{"formula": "Mg6Bi2PN", "sg": "Fm-3m", "case": "(100) surface, ending in half a plane of Bi over Mg", "xc": "DFT-r2SCAN", "computed surface gap [eV]": 0.00}
{"formula": "thortveitite-type Mg2As2O7", "sg": "C2/m", "case": "(110) surface, ending in 2 O over Mg", "xc": "DFT-r2SCAN", "computed surface gap [eV]": 4.31}
{"formula": "AgInO(SO4)", "sg": "C2/c", "case": "(110) surface, ending in O over AgOS", "xc": "DFT-r2SCAN", "computed surface gap [eV]": 2.17}
{"formula": "marcasite FeS2", "sg": "Pnnm", "case": "(101) surface, ending in S over Fe", "xc": "DFT-r2SCAN", "computed surface gap [eV]": 0.80}
{"formula": "TiGa2O5(001)", "sg": "Cmcm", "case": "outermost layer Ga, subsurface O", "xc": "DFT-r2SCAN", "computed surface gap [eV]": 3.39}
{"formula": "CuGaTeS", "sg": "Cc", "case": "(010) surface, ending in Ga over TeS", "xc": "DFT-r2SCAN", "computed surface gap [eV]": 0.92}
{"formula": "Nb2Li6O7(001)", "sg": "P-1", "case": "outermost layer Li, subsurface O", "xc": "DFT-r2SCAN", "remark": "The ionisation energy lies outside the usual range, so it may be wrong", "computed surface gap [eV]": 0.43}
{"formula": "La(H2PO2)3·H2O(010)", "sg": "P-1", "case": "outermost layer a half layer of H, subsurface O", "xc": "r²SCAN+rVV10", "computed surface gap [eV]": 5.17}
{"formula": "MoSr2O4(100)", "sg": "Pbca", "case": "outermost layer a half layer of O, subsurface Sr2MoO2", "xc": "r²SCAN+U", "computed surface gap [eV]": 1.15}
{"formula": "La2LiHO3(011)", "sg": "Immm", "case": "outermost layer a half layer of LiH, subsurface O", "xc": "DFT-r2SCAN", "computed surface gap [eV]": 2.36}
{"formula": "α-Ti4Bi2O11(20-1)", "case": "outermost layer O (out of BiTiO2), subsurface BiTiO (out of BiTiO2) and O", "xc": "DFT-r2SCAN", "computed surface gap [eV]": 2.28}
{"formula": "rokühnite (FeCl2·2H2O)", "case": "(001) surface, outermost layer Cl, subsurface 2 H", "xc": "r²SCAN+U+rVV10", "computed surface gap [eV]": 3.37}
{"formula": "2H-AgGaO2", "sg": "P63/mmc", "case": "(10-10) surface, ending in AgO2 over 2 Ga", "xc": "DFT-r2SCAN", "computed surface gap [eV]": 0.87}
{"formula": "AlCl3(001)", "sg": "C2/m", "case": "outermost layer 3 Cl, subsurface 2 Al", "xc": "r²SCAN+rVV10", "computed surface gap [eV]": 5.77}
{"formula": "LiSr2Fe2N3", "sg": "C2/c", "case": "(110) surface, ending in half a plane of N over LiSrFe", "xc": "DFT-r2SCAN", "computed surface gap [eV]": 0.25}
{"formula": "Mg2Si2As3P", "sg": "C2", "case": "(30-1) surface, ending in As over Mg2Si2AsP", "xc": "DFT-r2SCAN", "computed surface gap [eV]": 0.91}
{"formula": "WY6O12(21-34)", "sg": "R-3", "case": "outermost layer 2 O, subsurface Y6WO8", "xc": "DFT-r2SCAN", "computed surface gap [eV]": 2.39}
{"formula": "vendidaite (Al2(SO4)(OH)3Cl·6H2O)", "case": "(010) surface, outermost layer 2 H, subsurface 2 O", "xc": "r²SCAN+rVV10", "computed surface gap [eV]": 5.77}
{"formula": "HfTi3O8", "sg": "P-1", "case": "(10-2) surface, ending in HfTiO6 over 2 Ti", "xc": "DFT-r2SCAN", "computed surface gap [eV]": 2.73}
{"formula": "BeMgTe2(110)", "sg": "I-42d", "case": "outermost layer Te, subsurface MgBe", "xc": "r²SCAN+rVV10", "computed surface gap [eV]": 2.47}
{"formula": "MnNa6Te4(11-20)", "sg": "P6_3mc", "case": "outermost layer Na (out of NaTe), subsurface Te (out of NaTe) and Na", "xc": "r²SCAN+rVV10", "computed surface gap [eV]": 2.27}
{"formula": "SrCaO2", "sg": "I41/amd", "case": "(100) surface, ending in SrCaO2 over SrCaO2", "xc": "DFT-r2SCAN", "computed surface gap [eV]": 3.14}
{"formula": "AgLaBaS3(011)", "sg": "Cmcm", "case": "outermost layer Ag, subsurface S", "xc": "r²SCAN+rVV10", "computed surface gap [eV]": 1.68}
{"formula": "PdK2RbF5(110)", "sg": "P4/mbm", "case": "outermost layer a half layer of Rb2F2, subsurface K", "xc": "DFT-r2SCAN", "computed surface gap [eV]": 2.40}
{"formula": "La2S3O12(100)", "sg": "C2/c", "case": "outermost layer a half layer of O, subsurface S", "xc": "DFT-r2SCAN", "computed surface gap [eV]": 4.46}
{"formula": "LiNO3·3H2O(110)", "sg": "Cmcm", "case": "outermost layer H, subsurface OH", "xc": "r²SCAN+rVV10", "computed surface gap [eV]": 3.79}
{"formula": "Rb2Mo3O9(SeO3)", "sg": "P63", "case": "(10-10) surface, ending in half a plane of O over half a plane of O and O", "xc": "DFT-r2SCAN", "computed surface gap [eV]": 2.89}
{"formula": "SnSr4Se5(110)", "sg": "I4", "case": "outermost layer a half layer of SnSe, subsurface SrSe", "xc": "r²SCAN+rVV10", "computed surface gap [eV]": 2.00}
{"formula": "rooseveltite (BiAsO4)", "case": "(010) surface, outermost layer a half layer of O, subsurface O, BiO, As, O, O, As, BiO, O, 2 O and O", "xc": "DFT-r2SCAN", "computed surface gap [eV]": 3.45}
{"formula": "TbTlSe2(10-110)", "sg": "R-3m", "case": "outermost layer Se, subsurface TlTb", "xc": "r²SCAN+rVV10", "remark": "4f levels left out", "computed surface gap [eV]": 1.41}
{"formula": "Rh2S3", "sg": "Pbcn", "case": "(001) surface, ending in half a plane of S over S and Rh", "xc": "DFT-r2SCAN", "computed surface gap [eV]": 0.00}
{"formula": "TiCaGeO5(110)", "sg": "C2/c", "case": "outermost layer O, subsurface CaGeO", "xc": "DFT-r2SCAN", "computed surface gap [eV]": 2.57}